Calculated properties

Crystal  Symmetry  Theory  Remark  Result
tetragonal Tl3Hg4Pd2Pr  I4/mmm  PBEsol, quasi-harmonic to first order  -  mean linear thermal expansion at 300 K by PBEsol 18.3 10⁻⁶/K; mean Grüneisen parameter at 300 K by PBEsol 2.10; thermal pressure coefficient at 300 K by PBEsol 3.67 MPa/K
orthorhombic ThCdSe3  Cmcm  r²SCAN  without LO-TO splitting  highest zone-center phonon frequency 228 cm⁻¹